Simulation summary

Task: estimate the r²SCAN result for the (010) face of monoclinic NaOH (film thickness 15.2 Å).
Answer: surface energy 0.5 J/m2

Task: estimate the LDA result for the (11-20) face of MAX-phase Ti2AlN (film thickness 4.5 Å) (remark: doubtful: it includes the strain energy of another functional's geometry).
Answer: surface energy 2.5 J/m2

Task: estimate the PBE+D3(BJ) result for the (0001) surface of α-Ga2O3 (space group R-3c) (6.7 Å film) (remark: doubtful: it includes the strain energy of another functional's geometry).
Answer: surface energy 1.3 J/m2

Q: What does GGA-PBEsol give for the (010) surface of TaNb3AsP3 (space group Cm) (8.4 Å film)?
A: The surface energy is 2.9 J/m2.

Task: estimate the PBEsol+D3 result for the (10-10) face of Au1 Cu1 Sb2 (space group P-3m1, #164) (film thickness 11.1 Å) (remark: doubtful: it includes the strain energy of another functional's geometry).
Answer: surface energy 1.0 J/m2

Task: estimate the GGA-PBEsol result for the (010) face of Hf4 N5 Zr1 (space group Immm, #71) (film thickness 4.5 Å).
Answer: surface energy 1.7 J/m2

Q: What does GGA-PBEsol give for the (111) face of vacancy-ordered double perovskite Cs2HfCl6 (film thickness 17.9 Å)?
A: The surface energy is 0.1 J/m2.

Q: What does GGA-PBE give for the (110) face of C1 Hf1 N2 Ti2 (space group I4/mmm, #139) (film thickness 6.6 Å) (remark: doubtful: it includes the strain energy of another functional's geometry)?
A: The surface energy is 1.3 J/m2.

Q: What does PET-MAD-S 1.6 (machine-learned potential) give for the (001) surface of PdSb2 (space group Pa-3) (9.7 Å film) (remark: doubtful: the cells may differ in a second way, such as a distortion that only some of them made, so their differences needn't come from the stated change)?
A: The surface energy is 0.6 J/m2.

Q: What does rev-vdW-DF2 give for the (100) face of monoclinic WP2 (film thickness 11.2 Å) (remark: doubtful: it includes the strain energy of another functional's geometry)?
A: The surface energy is 1.8 J/m2.

Task: estimate the GGA-PBE result for the (111) face of W (film thickness 21.1 Å).
Answer: surface energy 3.5 J/m2
Experiment gives W (Im-3m) a mean surface energy of 2.9 J/m² (crystal-vapor).

Q: What does rigid-ion Morse (force field) give for the (100) face of Al2 O3 (space group Pbcn, #60) (film thickness 14.2 Å)?
A: The surface energy is 2.6 J/m2.
Experiment gives Al2 O3 (phase not stated) a mean surface energy of 0.905 J/m² (polycrystal).